Compound	Case	Theory	Remark	Result
amorphous In-Ga-O with In:Ga = 1:5	In atom (bonded to 5 O and 1 H; to 6 O without the defect; 1.96 Å from the defect) at interstitial H (charge -1; as H on metal; nearest metals In at 1.8 Å, In at 2.0 Å, Ga at 2.8 Å, Ga at 2.8 Å and In at 3.2 Å)	LAK on r2SCAN geometries	such values missed their lab check, which had only other elements; a learned potential made the glass; usually not the lowest form at this charge; includes a lasting rearrangement of the glass	¹¹⁵In NMR quadrupolar coupling parameter C_Q 258 MHz
amorphous In-Ga-O with In:Ga = 2:1	In atom (bonded to 5 O; 3.12 Å from the defect) at an O vacancy holding two H (charge 0; as two H on metals; the missing O was bonded to 4 In; nearest metals In at 2.2 Å, In at 2.2 Å, In at 2.3 Å, In at 2.4 Å and Ga at 3.7 Å)	LAK on r2SCAN geometries	such values missed their lab check, which had only other elements; a learned potential made the glass; the sign means little, as η is near 1	¹¹⁵In NMR quadrupolar coupling parameter C_Q -174 MHz
a-In–Ga–Zn–O with cation ratio In:Ga:Zn = 3:1:1	In atom (bonded to 5 O; 2.55 Å from the defect) at interstitial H (charge -1; as H on metal; nearest metals Zn at 1.6 Å, In at 2.3 Å, In at 2.6 Å, Zn at 3.7 Å and Ga at 3.7 Å)	HSE06 on r2SCAN geometries	such values missed their lab check, which had only other elements; a learned potential made the glass; usually not the lowest form at this charge; includes a lasting rearrangement of the glass	¹¹⁵In NMR quadrupolar coupling parameter C_Q -289 MHz
amorphous In-Zn-O with In:Zn = 5:1	In atom (with a share of the trapped electrons; neighbours O at 2.06, 2.06, 2.15 and 2.41 Å; nearest metal In at 2.83 Å; 4.22 Å from the defect) at interstitial H (charge -1; as a hydroxyl; nearest metals In at 2.6 Å, In at 3.0 Å, In at 3.0 Å, In at 3.3 Å and In at 3.3 Å)	HSE06 on r2SCAN geometries	such values missed their lab check, which had only other elements; a learned potential made the glass; the structure isn't a minimum in HSE06; it may ionize in a larger cell; metals trap two of the electrons, and in HSE06 such forms are almost never as stable as charge +1; includes a lasting rearrangement of the glass	¹¹⁵In NMR quadrupolar coupling parameter C_Q 215 MHz; electric-field-gradient (EFG) asymmetry η 0.51